First-principles data

ZnNi2Si2 [I4/mmm, no. 139] by DFT-PBEsol -> average DOS within approximately ±0.2 eV of the Fermi level 0.464 states/eV per atom, unscreened plasma energy averaged over polarisation directions 6.001 eV, Drude plasma frequency for light polarized in the basal plane 5.604 eV, c-axis Drude plasma frequency 6.726 eV, directionally averaged resistivity–mean free path product 9.216 10⁻¹⁶ Ω m², resistivity–mean free path product in the basal plane 10.14 10⁻¹⁶ Ω m²